DFT results

Within harmonic transition-state theory on rev-vdW-DF2, decomposition of adsorbed CHCHCHCHCHCHCC to adsorbed CHCHCHCC and adsorbed CHCHCH on the Cu(111) surface (remark: this method missed its lab check on barriers) is found to have a lg(k_fwd/s⁻¹) at 200 °C of -1.8, a lg(k_fwd/s⁻¹) at 300 °C of 0.8, a lg(k_fwd/s⁻¹) at 400 °C of 2.6 and a common logarithm of the rate constant of the back reaction in s⁻¹ per site, at 300 °C and unit coverages of 10.5. Within ωB97M-V//ωB97X-D3(BJ), the gas-phase dissociation SbCl2(NHMe)⁻ → SbCl(NHMe) + Cl⁻ (remark: not checked against measurements) is found to have an energy of dissociation at 0 K of 1.47 eV. GaMe3 adsorbed on hydroxylated β-Ga2O3(010), with 5.8 terminal OH and 5.8 bridging OH per nm² (intact molecule, surface coverage 0.73 nm^-2) was studied in RPBE-D3//r2SCAN+rVV10 (remark: not checked against measurements), where its adsorption energy, negative when adsorption is favourable equals -0.84 eV. Within LAK on r2SCAN geometries, an In atom (bonded to 5 O; to 6 O without the defect; 2.22 Å from the defect) at an O vacancy (charge 0; the missing O was bonded to 3 In; nearest metals In at 1.6 Å, In at 2.0 Å, In at 2.2 Å, Ga at 3.0 Å and Zn at 3.2 Å) in amorphous phase of In-Ga-Zn-O with 4:2:3 cation stoichiometry (remark: such values missed their lab check, which had only other elements; a learned potential made the glass) is found to have a quadrupole coupling constant C_Q of ¹¹⁵In of -289 MHz. The reaction Mo(cht)(CO)3 → Mo(cht)(CO)2* + CO* (Mo(cht)(CO)3 = tricarbonyl(cycloheptatriene)molybdenum) at a full inhibitor layer of (dimethylamino)trimethylsilane (bound by SiMe3(NMe2) → SiC5H14N* + ½ H2; 2.0 per nm²), less one molecule per cell, on bare Mo(110) slab (A = 1.54 nm² per cell) was studied in r2SCAN+rVV10 (remark: not checked against measurements; from a constrained structure, not a true saddle), where its ETS − E(separated reactants) equals -5.80 eV, its activation energy Ea referenced to the adsorbed state equals 0.01 eV and its ΔETS = ETS(with inhibitor) − ETS(without inhibitor), best site on each surface equals -0.20 eV. an extra In atom in amorphous SiO2 of ordinary density, built by bond switching (charge +1, mean over cells' lowest sites) was studied in r2SCAN (remark: this method missed its lab check; the glass is a bond-switching model), where its separation of the indium atom from its closest neighbor equals 2.79 angstrom. Within vdW-DF2, Ru(EtCp)2 adsorbed on bare θ-TaN(0001), ending in Ta (intact molecule, surface coverage 1.12 nm^-2) (remark: the same calculation in r2SCAN+rVV10 missed its lab check; partly dissociated, with a bond stretched by over 18%; the surface is metastable, as it has a lower form; at best metastable, as a reacted form is lower in r2SCAN+rVV10) is found to have an adsorption energy, negative when adsorption is favourable of -1.99 eV. An O atom (bonded to 2 In and 2 Zn; 3.62 Å from the defect) at an O vacancy (charge 0; the missing O was bonded to 1 In and 3 Zn; nearest metals In at 1.3 Å, Zn at 1.7 Å, Zn at 2.4 Å, Zn at 2.6 Å and Zn at 3.5 Å) in non-crystalline In-Zn oxide of metal composition In:Zn = 1:2 was studied in r2SCAN (remark: not checked against measurements; a learned potential made the glass; with the core hole its sign may differ), where its initial-state oxygen 1s core-electron binding energy minus its mean value in the film without defects equals -0.19 eV and its O 1s binding energy shift without final-state effects, relative to the same atom in the absence of the defect equals 0.10 eV. The reaction O-H* + MoOCl4 → O-MoOCl3* + HCl at a full inhibitor layer of trimethoxy(propyl)silane (bound by Si(nPr)(OMe)3 + H* → SiC5H13O2* + CH4O; 2.8 per nm²), less one molecule per cell, on amorphous SiO2 with 4.1 OH/nm² (A = 1.45 nm² per cell) was studied in r2SCAN+rVV10 (remark: not checked against measurements; one patch of a glass that a learned potential made; the slab has a lower form), where its ETS − E(separated reactants) equals -0.24 eV, its activation energy Ea referenced to the adsorbed state equals 0.81 eV, its ΔETS = ETS(with inhibitor) − ETS(without inhibitor), best site on each surface equals 0.20 eV, its E(adsorbed products) − E(separated reactants) equals -0.54 eV and its energy of the separated products relative to the separated reactants equals 0.19 eV. An N atom (bonded to 2 C and Zr) of intact adsorbed Zr(NMe2)4 on uncovered (111) face of CoSi2 with a terminal silicon–cobalt–silicon trilayer (adsorbate coverage of 0.91 per nm²) was studied in r2SCAN ΔSCF on r2SCAN+rVV10 geometries (remark: its lab check passed, but had no case like this; the hole is probably overscreened in this small cell), where its BE(N 1s) relative to the Fermi edge with single-line experimental calibration equals 398.05 eV. the gas-phase reaction Hf(allyl)(NMe2)3 → Hf(NMe2)3 + allyl was studied in ωB97M(2)//PBE0-D3(BJ) (remark: not checked against measurements), where its bond strength as the dissociation enthalpy at T = 298 K equals 295.4 kJ/mol. Within r2SCAN+rVV10, an isolated Cd atom on suspended single-layer h-BN with a V_B defect whose 3 nearest-neighbour atoms are replaced by O (remark: not checked against measurements) is found to have an Eb for penetration through the sheet, from the landing site of 4.52 eV.